Computed values

Within DD-PBE0 on HSE06 geometries, the Ta(Hf)-Sc(Hf) complex in monoclinic hafnium dioxide [P2_1/c, #14] (charge -1, spin 1/2, about C1 symmetry, nucleus: Ta with 7 O at 2.01 to 2.24 Å, part of the defect and with the most spin) (remark: transition-metal guests' couplings missed their lab check; the orbital term is left out, and may be large; the isotropic part lacks core polarization) is found to have an axial ¹⁸¹Ta hyperfine coupling b (A∥ = a + 2b) of -70.6 MHz.